Simulation summary

With HSE06, we obtain for HfZr2TiO8 [I-42m] (-1% biaxial strain in the (001) plane) a calculated minimum direct band gap of 5.476 eV, an energy difference ΔE with respect to the unstrained lattice of 3.723 meV per atom and a direction-averaged in-plane stress σ<sub>ip</sub> (positive for tension) of -5.526 GPa.
With r2SCAN, we obtain for Zr<sub>3</sub>NbCN<sub>3</sub> [Amm2, #38] a density of states within about 0.2 eV of the Fermi energy of 0.316 states/eV per atom.
With HSE06, we obtain for MgPb<sub>2</sub>ZnSe<sub>4</sub> [P-42m, #111] (on the lattice of MgCd2ZnSe4) a calculated minimum direct band gap of 1.218 eV.
With PET-MAD-S 1.6 (machine-learned potential), we obtain for LiNa2BiBr6 [R3] a lowest optical-branch frequency at the BZ center (negative for an imaginary mode) of 36.16 cm-1.
Calculations on Zn<sub>3</sub>CoN [P4/mmm, #123] with r2SCAN yield an atomic volume of 12.4 Å³ per atom.
Calculations on BaMgO<sub>2</sub> [P3<sub>1</sub>21, #152] with PBEsol yield a lowest optical-branch frequency at the BZ center (negative for an imaginary mode) of 77.04 cm-1, an average κ<sub>L</sub> at room temperature of 4.064 W/m·K, a κ<sub>ph</sub>(300 K) perpendicular to the c axis of 3.995 W/m·K, a c-axis component of the lattice thermal conductivity tensor at room temperature of 4.201 W/m·K and a mean κ<sub>lat</sub> of the monoisotopic crystal at room temperature of 4.080 W/m·K.
With N12, we obtain for AuAg<sub>4</sub>Sb [P2/m, #10] an atomic volume of 18.2 Å³ per atom.
With PBEsol, we obtain for zinc metavanadate (ZnV<sub>2</sub>O<sub>6</sub>) [C2, #5] an atomic volume of 13.3 Å³ per atom.